| compound | symmetry | system | functional | remark | result |
|---|---|---|---|---|---|
| Ti4Co3Pd(11-20) slab | R-3m | 10.6 Å film | r²SCAN | doubtful | surface formation energy 1.98 J m-2 |
| HfTiCoIn | P4mm | - | r²SCAN | doubtful | magnetic moment per atom 0.35 μB per atom |
| Ru2Co2CuAl5 | P4/mmm | - | LDA | - | DOS near EF (about ±0.4 eV) 0.484 states/eV per atom |
| MgAg6Bi | P-6m2 | neutral vacant Ag site (site 1 of 2), 24-atom cell | HSEsol | - | DOS near EF (about ±0.4 eV) 0.298 states/eV per atom |
| InAl3N2P2(11-20) slab | P3m1 | 5.3 Å film | PET-MAD-S 1.6 (machine-learned potential) | - | surface formation energy 0.56 J m-2 |
| Cs2SnCl2At2 | I4/mmm | - | PBEsol | - | E_f -1.40 eV/atom |
| Co5NiSe8 | I-4m2 | neutral vacant Co site (6-fold site), 28-atom cell | PBEsol | - | DOS near EF (about ±0.4 eV) 0.623 states/eV per atom |
| Au3Cu | P63/mmc | (10-11) surface, 10.1 Å film | r2SCAN+SOC | - | DOS near EF (about ±0.2 eV) 0.277 states/eV per atom |
| Ca2CdI6 | P-31m | two-dimensional (2D) nanosheet, 1 layer | rVV10 | - | E_f -1.54 eV/atom |
| NbSnS3Se | Ima2 | - | PBEsol | - | E_f -0.66 eV/atom |
| HfTe2Se | Pm | - | r2SCAN+D3(BJ) | - | DOS near EF (about ±0.4 eV) 0.222 states/eV per atom; G_VRH 18.61 GPa; aggregate Young's modulus Y (VRH) 47.10 GPa; maximum phonon frequency at Γ (simulation cell) 237.6 cm⁻¹; E_mix (ref. HfTe3 and HfSe3, both P-1) 18.49 meV/atom; Poisson's ratio νH in the Hill approximation 0.266 |
| Fe3Pt2Ni | C2/m | (100) surface, 12.8 Å film | PBEsol | - | electron work function 5.19 eV |
| Ca3Au2Ga7 | C2/m | neutral H interstitial defect, 36-atom cell | r2SCAN+rVV10 | - | DOS near EF (about ±0.4 eV) 0.319 states/eV per atom |
| Be4Fe3RuSi4 | Imm2 | - | r²SCAN | doubtful: the gap is so narrow that the bands may be inverted | hole effective mass (harmonic mean over directions) 0.380 m_0 |
| Sr2Ir2O7 | Fd-3m | - | PBEsol | - | DOS near EF (about ±0.4 eV) 0.717 states/eV per atom; electron spin polarization in an energy window around EF -6.17 %; highest spin moment of any atom 0.122 μ_B |
| ordered PtS0.75Se1.25 | - | neutral vacant Se site (site 3 of 5) in a sheet, 36-atom cell, from the pure elements | r²SCAN | - | E_form 2.11 eV |